r2SCAN+rVV10 predicts that LiSr2Zn2As3 (P63/mmc) has an Eb (hydrogenic donor) of 10.7 meV, an aB* of a hydrogen-like donor of 33.4 Å and a static relative permittivity εr screening a point charge of 17.9.

r²SCAN gives LuCuTeSe (P3m1) an Eb (hydrogenic donor) of 54.1 meV, an aB* of a hydrogen-like donor of 8.0 Å and a static relative permittivity εr screening a point charge of 16.0.